Computed values

compound  case  method  remark  result
La substituting for Hf in a TiN(001)/monoclinic HfO2(010)/TiN(001) stack carrying 7.5 extra O atoms per nm²  3.0 Å from the electrode's outer plane at interface 1, in the monoclinic HfO2, at a site bonded to 7 O, 9.4×10¹³ per cm²  HSE  one site in one model; includes another atom's leaving its site; includes a wider rearrangement of the stack; a hybrid's energy for a metal is a doubtful reference; not checked against measurements  formation energy at the electrode Fermi level, referenced to dhcp La and hcp Hf 1.49 eV
Al substituting for N in a TiN(001)/monoclinic ZrO2(010)/TiN(001) stack carrying 5.5 extra O atoms per nm²  2.0 Å from the electrode's outer plane at interface 1, at a site bonded to 5 Ti, 9.2×10¹³ per cm²  GGA-PBEsol  one site in one model; the defect moves or rebonds away from this site; includes another atom's leaving its site; not checked against measurements  formation energy at the electrode's Fermi level (against fcc Al and N2 molecules) -3.04 eV
O interstitial in a TiN(001)/amorphous Al2O3/TiN(001) stack with 5.2 additional O per nm²  1.7 Å from the electrode's outer plane at interface 1, 8.6×10¹³ per cm²  r²SCAN  one site in one model; the defect moves or rebonds away from this site; includes another atom's leaving its site; includes a wider rearrangement of the stack; not checked against measurements  E_f(EF,electrode) relative to molecular O2 -2.24 eV
H on O's site in a stack of orthorhombic Hf0.5Zr0.5O2 between W(001) electrodes with 6.0 more O per nm²  1.2 Å from the electrode's outer plane at interface 1, at a site bonded to 1 W + 2 Zr, 7.5×10¹³ per cm²  GGA-PBEsol  one site in one model; the defect moves or rebonds away from this site; includes another atom's leaving its site; includes a wider rearrangement of the stack; not checked against measurements  defect formation energy, EF set by the metal electrode, μ from the total energies of the H2 and O2 molecules 3.25 eV
Al on Hf's site in a stack of monoclinic HfO2(010) between Mo(110) electrodes  2.9 Å from the electrode's outer plane at interface 1, at a site bonded to 1 Mo + 5 O, 9.4×10¹³ per cm²  GGA-PBEsol  one site in one model; includes another atom's leaving its site; not checked against measurements  E_form at the electrode's EF, chemical potentials from fcc Al and hcp Hf 1.44 eV
interstitial O in a stack of orthorhombic Hf0.5Zr0.5O2 between TiN(111) electrodes  1.2 Å from the electrode's outer plane at interface 2, 6.3×10¹³ per cm²  LAK  one site in one model; not checked against measurements  E_f(EF,electrode) relative to molecular O2 -5.79 eV
interstitial N in a stack of amorphous Al2O3 between Mo(110) electrodes with 6.2 more O per nm²  1.3 Å from the electrode's outer plane at interface 1, 8.9×10¹³ per cm²  HSE  one site in one model; the defect moves or rebonds away from this site; not checked against measurements  E_f(EF,electrode) relative to molecular N2 -2.17 eV
O vacancy in a TaN(001)/amorphous HfO2/TaN(001) stack  3.7 Å from the electrode's outer plane at interface 2, in the amorphous HfO2, at a site bonded to 3 Hf, 8.0×10¹³ per cm²  HSE  one site in one model; not checked against measurements  E_f(EF,electrode) relative to molecular O2 6.02 eV; scavenging energy for moving this site's O to an interstitial site inside the electrode (negative = favourable) 5.49 eV; reaction energy for O scavenging from this site by an existing N vacancy in the electrode (negative = exothermic) 4.48 eV; reaction energy for moving this site's oxygen atom to the nearer interface (negative = exothermic) 1.88 eV